Calculated properties

diamond cubic silicon, substitutional S dopant, charge +1, spin 1/2, about Td symmetry, nucleus: Si with 4 Si at 2.36 to 2.37 Å, 5.87 Å from the atom with the most spin, mean of 12 alike by PBEsol on HSE06 geometries => Voronoi spin population of the atom 0.006 electrons
monoclinic HfO2 (P21/c), Nb on Hf's site next to Sn on Hf's site, charge -2, spin 1/2, about C1 symmetry, nucleus: Hf with 7 O at 2.06 to 2.26 Å, 3.42 Å from the atom with the most spin by DD-PBE0 on HSE06 geometries => Voronoi spin population of the atom 0.005 electrons
argutite (germania), Ru dopant on a Ge site, charge +1, spin 3/2, about D2h symmetry, nucleus: Ge with 6 O at 1.87 to 1.95 Å, 3.48 Å from the atom with the most spin, mean of 4 alike by r2SCAN on HSE06 geometries => Voronoi spin population of the atom 0.002 electrons
4H-SiC (P63mc), vanadium (V, which isn't a vacancy) on Si's site next to a vacancy of C, 4H polytype, charge +2, spin 1/2, on the hexagonal site of C and the quasi-cubic site of Si, about Cs symmetry, nucleus: Si with 4 C at 1.87 to 1.89 Å, 3.11 Å from the atom with the most spin, mean of 2 alike by DD-PBE0 on HSE06 geometries => Voronoi spin population of the atom 0.007 electrons
alpha-aluminum oxide (R-3c), Ca–H complex (Ca_Al–H_i), charge +2, spin 1, about C1 symmetry, nucleus: Al with 6 O at 1.80 to 2.12 Å, 5.85 Å from the atom with the most spin by r2SCAN on HSE06 geometries => Voronoi spin population of the atom -0.005 electrons
monoclinic zirconium dioxide (P21/c), Y dopant on a Zr site, charge 0, spin 1/2, about C1 symmetry, nucleus: Y with 7 O at 2.17 to 2.37 Å, part of the defect, 2.37 Å from the atom with the most spin by HSE06 (remark: a lower, rearranged state exists) => Voronoi spin population of the atom -0.005 electrons, integrated s spin density inside the atomic PAW sphere -0.001 electrons, p-orbital spin population in the atom's PAW sphere -0.003 electrons, integrated d spin density inside the atomic PAW sphere -0.007 electrons
rutile TiO2 (P42/mnm), Cr on Ti's site, charge +1, spin 1/2, about C1 symmetry, nucleus: Cr with 6 O at 1.62 to 2.25 Å, part of the defect and with the most spin by r2SCAN on HSE06 geometries => Voronoi spin population of the atom 1.100 electrons
HfZrO4 (HZO) (Pc), C–Y complex (C_O–Y_Hf), polar orthorhombic phase, Hf and Zr in alternate (001) planes, charge 0, spin 1/2, on the O site with 2 Hf and 2 Zr at a mean 2.19 Å, about C1 symmetry, nucleus: Hf with 6 O at 2.07 to 2.24 Å and 1 C at 2.41 Å, 2.41 Å from the atom with the most spin by DD-PBE0 on HSE06 geometries (remark: this charge is never the stable one) => Voronoi spin population of the atom 0.051 electrons
rutile stannic oxide, Nb–Zn complex (Nb_Sn–Zn_Sn), charge 0, spin 1/2, about Cs symmetry, nucleus: Sn with 6 O at 2.00 to 2.17 Å, 2.17 Å from the atom with the most spin by DD-PBE0 on HSE06 geometries => Voronoi spin population of the atom -0.006 electrons
alpha-quartz SiO2 (P3221), Hf on Si's site next to Hf on Si's site, charge +1, spin 1/2, about C1 symmetry, nucleus: Hf with 4 O at 1.90 to 2.08 Å, part of the defect, 2.08 Å from the atom with the most spin by r2SCAN on HSE06 geometries => Voronoi spin population of the atom -0.006 electrons
C (carbon) (Fd-3m), substitutional W dopant, charge 0, spin 1, about Td symmetry, nucleus: W with 12 C at 1.86 to 2.59 Å, part of the defect and with the most spin by HSE06 => Voronoi spin population of the atom 1.346 electrons, integrated s spin density inside the atomic PAW sphere 0.129 electrons, p-orbital spin population in the atom's PAW sphere -0.002 electrons, integrated d spin density inside the atomic PAW sphere 1.356 electrons, f-orbital spin population in the atom's PAW sphere -0.002 electrons
zinc-blende SiGe (F-43m), B on Ge's site next to interstitial F, an ordered alloy, charge -1, spin 1/2, about Cs symmetry, nucleus: Si with 4 Ge at 2.36 to 2.41 Å, 2.36 Å from the atom with the most spin, mean of 2 alike by r2SCAN on HSE06 geometries (remark: this charge is never the stable one; probably depends on the cell's size) => Voronoi spin population of the atom 0.046 electrons